Computed values

Q: What does r2SCAN+rVV10//rev-vdW-DF2 give for the CHCHCHC adsorbate on a Ni/Si-terminated NiSi(010) slab (bulk axes b < a < c) (remark: the same calculation in rev-vdW-DF2 missed its lab check; the surface itself rearranges)?
A: The E_f (vs. CH₄(g), H₂(g)) is 4.17 eV.

Task: estimate the HSE06 + one-dimensional multiphonon theory result for a pair made of a N substitutional on O and H in an interstitial position in m-HfO₂ (at the O site with 3 Hf neighbors (average distance 2.08 Å), spin moment 0 μB in the +2 charge state and 1 μB in the +1 charge state) (remark: a lower electronic state was found; one charge is never the lowest (negative U); the carrier changes its orbital on the way; one vibration describes it poorly; the host also self-traps holes; such values missed their lab check badly, and real capture can be far faster).
Answer: direct multiphonon hole capture cross-section at 300 K, charge state +1 2.2e-21 cm², direct multiphonon hole capture cross-section at 150 K, charge state +1 3.3e-24 cm², direct multiphonon hole capture cross-section at 450 K, charge state +1 4.8e-20 cm², nonradiative hole capture coefficient at 300 K, direct multiphonon emission, for a centre initially in charge state +1 1.5e-14 cm³/s and local Arrhenius activation energy of the cross-section for capturing a hole at charge +1, near 300 K 0.22 eV